[r²SCAN] orthorhombic HoNi5Ge3 [Pnma, #62]: Ho-5d N(E_F) per eV per Ho atom = 0.51, Ni-3d N(E_F) per eV per Ni atom = 0.47, Ge-4s N(E_F) per eV per Ge atom = 0.021, Ge-4p N(E_F) per eV per Ge atom = 0.30
[r²SCAN] tetragonal Y3MgZn2 [P4/mmm, #123]: Y-4d N(E_F) per eV per Y atom = 1.25, Zn-3d N(E_F) per eV per Zn atom = 0.020